compound & space group & case & theory & remark & change in formation energy at +1% strain under uniaxial stress along [100] (charge -1, Fermi level at the valence band top) [meV] \\
\hline
monoclinic ZnGaInO$_4$ & P2/m & oxygen-aluminum pair (O$_\text{i}$–Al$_\text{Zn}$), with its cations ordered, in its lowest form at each charge & HSE06 & it may have changed its form; not checked against measurements & -84 \\